compound	symmetry	case	theory	remark	result
Au(O2)F	C2221	-	r2SCAN+rVV10	has imaginary modes	minimum phonon frequency (negative if imaginary) -27 cm⁻¹; high-frequency edge of the phonon DOS 1108 cm⁻¹
CaAgGaF₆	P-31c	n-type carriers	HSE06 with spin–orbit coupling	-	Seebeck coefficient at 300 K and a carrier concentration of 1e+18 cm⁻³ -416 uV/K; Seebeck coefficient at 300 K and a carrier concentration of 1e+19 cm⁻³ -223 uV/K; Seebeck coefficient at 300 K and a carrier concentration of 1e+20 cm⁻³ -71 uV/K
Rb2TiSi3O9	P63/m	at 600 K	r²SCAN	-	intragranular κ_lat along the a axis (grain size 100 nm) 1.5 W m⁻¹ K⁻¹; lattice thermal conductivity κL of an individual 100 nm crystallite along the b axis 1.5 W m⁻¹ K⁻¹; lattice contribution to the thermal conductivity along c within one grain of size 100 nm 2.1 W m⁻¹ K⁻¹
ZrTi₂Ni₂Pd₂As₄	Pm	n-type carriers	HSE06 with spin–orbit coupling	-	maximum S²σ/τ at 300 K 3.5 ×10¹⁰ W/(m K² s); maximum S²σ/τ at 600 K 8.0 ×10¹⁰ W/(m K² s); maximum S²σ/τ at 900 K 6.7 ×10¹⁰ W/(m K² s)